DFT results

- wurtzite-type Ga0.67Sc0.33N(0001) capacitor with Ru-terminated RuAl(001) electrodes at zero bias, 8 cation planes thick, ordered alloy with zigzag chains of the rarer cation, CsCl-type RuAl strained to fit the film, single domain: r²SCAN+rVV10 (remark: not checked against measurements; an interface reacted) Pz(film center)/Pz(bulk) 99 %